Calculated properties

When diffusion of the pair of substitutional Cl and a vacancy on Cu sites along the Σ5 (310)[001] symmetric tilt grain boundary in θ-CuAl2 is calculated with r²SCAN (remark: not checked against measurements; the defect's lowest form includes an antisite, and might come apart), the defect segregation energy with respect to bulk CuAl2 (negative = bound) is -0.86 eV.